Simulation summary

Hg6S5Te (R3) was studied in PBEsol, where its enthalpy of formation equals -0.15 eV atom⁻¹.
Al2NP (R3m) was studied in LDA (remark: doubtful: it includes the strain energy of another functional's geometry), where its enthalpy of formation equals -0.83 eV atom⁻¹.
the Ce-Zn-Pb compound CeZnPb (P63/mmc) was studied in HSE06 (remark: doubtful: it includes the strain energy of another functional's geometry), where its enthalpy of formation equals -0.43 eV atom⁻¹.
the Sr-Ca-Bi compound SrCaBi6 (Amm2) was studied in PBEsol, where its enthalpy of formation equals -0.47 eV atom⁻¹.
Within LDA, K2CuAuC4 (potassium copper gold carbide) (P4/mmm) is found to have an enthalpy of formation of 0.47 eV atom⁻¹.
the Fe-Hg-Al-Ga compound FeHg2Al3Ga3 (P-62m) was studied in PBEsol, where its enthalpy of formation equals -0.05 eV atom⁻¹.
the Sc-Au-In compound Sc2AuIn3 (P3m1) was studied in r²SCAN, where its enthalpy of formation equals -0.59 eV atom⁻¹.
BaSrAgP (barium strontium silver phosphide) (F-43m) was studied in HSE06, where its enthalpy of formation equals -0.67 eV atom⁻¹.